Computed values

When a La<sub>3</sub>N<sub>2</sub>S(11-20) slab (space group P-3m1, no. 164) (5.7 Å slab) is calculated with DFT (PBEsol), the density of states within about 0.2 eV of the Fermi level is 0.488 states/eV per atom.
When a sheet of Zr2WTiTe8 (space group C2/m) (1 layer) is calculated with r2SCAN+rVV10, the density of states within about 0.2 eV of the Fermi level is 0.629 states/eV per atom.
When a EuGa<sub>4</sub>(1 0 0) slab (space group I4/mmm, no. 139) (8.6 Å slab) is calculated with r2SCAN meta-GGA, the density of states within about 0.2 eV of the Fermi level is 0.608 states/eV per atom, the spin polarisation near the Fermi level is 28.23 % and the largest spin moment on one atom is 6.920 μB.
We ran DFT-LDA on ZrNiSi<sub>2</sub> (space group Cmcm, no. 63) and found that its density of states within about 0.2 eV of the Fermi level is 0.203 states/eV per atom.
We ran HSE06 hybrid DFT on a TiMn<sub>2</sub>Ga<sub>5</sub>(1 0 0) slab (space group I4/mmm, no. 139) (7.6 Å slab) and found that its density of states within about 0.2 eV of the Fermi level is 0.311 states/eV per atom, its spin polarisation near the Fermi level is -8.28 % and its largest spin moment on one atom is 4.064 μB.
We ran HISS on IrB (space group P4/nmm) and found that its density of states within about 0.2 eV of the Fermi level is 0.220 states/eV per atom and its mean Fermi velocity is 7.136 10⁵ m/s.
We ran DFT (PBEsol) on the (001) surface of RuCuO4 (space group P21/c) (10.3 Å film) and found that its density of states within about 0.2 eV of the Fermi level is 0.595 states/eV per atom.
We ran DFT (PBEsol) on a (110) film of Rh<sub>5</sub>CoAl<sub>4</sub> (~8 Å thick, outermost Al replaced by Cu) and found that its density of states within about 0.2 eV of the Fermi level is 0.875 states/eV per atom, its spin polarisation near the Fermi level is -14.28 % and its largest spin moment on one atom is 2.132 μB.
We ran r2SCAN+rVV10 on a VMnRuZn(1 1 0) slab (space group F-43m, no. 216) (8.3 Å slab) (remark: doubtful) and found that its density of states within about 0.2 eV of the Fermi level is 0.611 states/eV per atom, its spin polarisation near the Fermi level is -22.64 % and its largest spin moment on one atom is 4.004 μB.
When a (001) film of Sc<sub>2</sub>NiAl<sub>4</sub>Si<sub>2</sub> (thickness t ≈ 9 Å (ordered-cell indices), Lu substitution at the outermost Sc sites) is calculated with HSE06 hybrid DFT, the density of states within about 0.2 eV of the Fermi level is 0.447 states/eV per atom.
We ran HSE06 hybrid DFT on Au<sub>3</sub>Ag<sub>2</sub> (space group P4/m, no. 83) and found that its density of states within about 0.2 eV of the Fermi level is 0.216 states/eV per atom.
We ran HSE06 hybrid DFT on a (110) film of HfAgCuIn (~14 Å thick, outermost Ag replaced by Pd) and found that its density of states within about 0.2 eV of the Fermi level is 0.300 states/eV per atom.
When a Ti<sub>5</sub>GeSb<sub>2</sub>(1 0 1) slab (space group I4/mcm, no. 140) (4.6 Å slab) is calculated with BEEF-vdW, the density of states within about 0.2 eV of the Fermi level is 1.353 states/eV per atom.
We ran DFT (PBEsol) on a Hf<sub>5</sub>Zn(0 1 0) slab (space group Cmmm, no. 65) (12.9 Å slab) and found that its density of states within about 0.2 eV of the Fermi level is 1.421 states/eV per atom.
We ran DFT (PBEsol) on an YRu<sub>2</sub>Ge<sub>2</sub>(1 0 0) slab (space group I4/mmm, no. 139) (6.3 Å slab) and found that its density of states within about 0.2 eV of the Fermi level is 0.727 states/eV per atom.
We ran r2SCAN meta-GGA on the (100) surface of ScPdCu (space group Cmcm) (8.5 Å film) and found that its density of states within about 0.2 eV of the Fermi level is 0.605 states/eV per atom.
We ran optB88-vdW on a Nb<sub>2</sub>VC<sub>2</sub>(0 0 1) slab (space group C2/m, no. 12) (22.1 Å slab) and found that its density of states within about 0.2 eV of the Fermi level is 0.564 states/eV per atom.
We ran DFT (PBEsol) on a MoCo<sub>2</sub>Pt(1 0 0) slab (space group I-4m2, no. 119) (7.3 Å slab) and found that its density of states within about 0.2 eV of the Fermi level is 1.268 states/eV per atom, its spin polarisation near the Fermi level is -29.12 % and its largest spin moment on one atom is 1.179 μB.
We ran DFT (PBEsol) on a NiBi<sub>3</sub>(0 1 0) slab (space group Pnma, no. 62) (10.2 Å slab) and found that its density of states within about 0.2 eV of the Fermi level is 0.375 states/eV per atom.
We ran DFT-LDA on Mo<sub>2</sub>Pd<sub>3</sub> (space group I4/mmm, no. 139) and found that its density of states within about 0.2 eV of the Fermi level is 0.902 states/eV per atom.
We ran HSE06 hybrid DFT on a HfTi<sub>2</sub>AlN(1 1 0) slab (space group Cmcm, no. 63) (6.0 Å slab) and found that its density of states within about 0.2 eV of the Fermi level is 0.696 states/eV per atom.
We ran DFT-LDA on a BaYIn<sub>2</sub>(1 1 0) slab (space group P4/mmm, no. 123) (8.3 Å slab) and found that its density of states within about 0.2 eV of the Fermi level is 0.693 states/eV per atom.
When a HfNiSi<sub>3</sub>(0 1 0) slab (space group Cmmm, no. 65) (10.1 Å slab) is calculated with DFT-LDA, the density of states within about 0.2 eV of the Fermi level is 0.505 states/eV per atom.
When a sheet of cobalt(II) selenide (CoSe) (space group R-3m, no. 166) (1 monolayer) is calculated with HSE06 hybrid DFT, the density of states within about 0.2 eV of the Fermi level is 0.495 states/eV per atom.
When the (001) surface of HfMoGe (space group Pnma) (16.5 Å film) is calculated with r2SCAN+D3(BJ), the density of states within about 0.2 eV of the Fermi level is 0.498 states/eV per atom.
We ran DFT-LDA on the (0001) surface of Ir2In3 (space group P-3m1) (5.5 Å film) (remark: doubtful) and found that its density of states within about 0.2 eV of the Fermi level is 0.768 states/eV per atom.
We ran DFT-LDA on the (100) surface of NpCu2Ge2 (space group I4/mmm) (4.0 Å film) and found that its density of states within about 0.2 eV of the Fermi level is 2.331 states/eV per atom, its spin polarisation near the Fermi level is 87.18 % and its largest spin moment on one atom is 3.700 μB.
When a Sr<sub>2</sub>Pd(1 0 1) slab (space group I4/mcm, no. 140) (10.1 Å slab) is calculated with HSE06 hybrid DFT, the density of states within about 0.2 eV of the Fermi level is 0.530 states/eV per atom.
We ran MS1 on the (110) surface of Hf4IrAu (space group P4/mmm) (9.1 Å film) and found that its density of states within about 0.2 eV of the Fermi level is 0.749 states/eV per atom.
We ran DFT (PBEsol) on an YAuSi(11-20) slab (space group P-6m2, no. 187) (6.4 Å slab) and found that its density of states within about 0.2 eV of the Fermi level is 0.655 states/eV per atom.
When a (101) film of Nb2Co (about 10 Å thick) is calculated with DFT (PBEsol), the density of states within about 0.2 eV of the Fermi level is 1.158 states/eV per atom.
When a Cu<sub>2</sub>SnBi(10-10) slab (space group P-3m1, no. 164) (7.3 Å slab) is calculated with r2SCAN meta-GGA, the density of states within about 0.2 eV of the Fermi level is 0.316 states/eV per atom.